Calculated properties

Formula; Space group; Case; Theory; Remark; Result
aluminum nitride; -; C_N-Mg_Al, charge 0, spin 1, about Cs symmetry, nucleus: N with 4 Al at 1.89 to 1.90 Å, 2.94 Å from the atom with the most spin; DFT-HSE06; the ground state is unsure; "a_iso(¹⁴N) 2.38 MHz; dipolar hyperfine coupling T of ¹⁴N (A∥ = A_iso + 2T) 1.21 MHz; quadrupolar coupling constant CQ for nitrogen-14 0.17 MHz; electric field gradient asymmetry parameter 0.27; spin density integrated over the atom's Voronoi cell 0.040 electrons; spin-up minus spin-down s occupation in the atom's PAW sphere 0.002 electrons"
h-boron nitride; P63/mmc; C_N-C_N, at the measured lattice, charge +1, spin 1/2, about C2v symmetry, nucleus: N with 3 B at 1.44 Å, 2.59 Å from the atom with the most spin; PBEsol on HSE06 geometries; -; "a_iso(¹⁴N) 2.21 MHz; dipolar hyperfine coupling T of ¹⁴N (A∥ = A_iso + 2T) 5.25 MHz; quadrupolar coupling constant CQ for nitrogen-14 1.17 MHz; spin density integrated over the atom's Voronoi cell 0.101 electrons"
wurtzite GaN; P63mc; Os on Ga's site, charge +3, spin 1, about C3v symmetry, nucleus: N with 1 Os at 1.86 Å and 3 Ga at 2.07 to 2.09 Å, 1.86 Å from the atom with the most spin, mean of 3 alike; DFT-HSE06; -; "a_iso(¹⁴N) 0.42 MHz; dipolar hyperfine coupling T of ¹⁴N (A∥ = A_iso + 2T) -2.18 MHz; quadrupolar coupling constant CQ for nitrogen-14 1.14 MHz; electric field gradient asymmetry parameter 0.26; spin density integrated over the atom's Voronoi cell 0.131 electrons; spin-up minus spin-down s occupation in the atom's PAW sphere 0.002 electrons"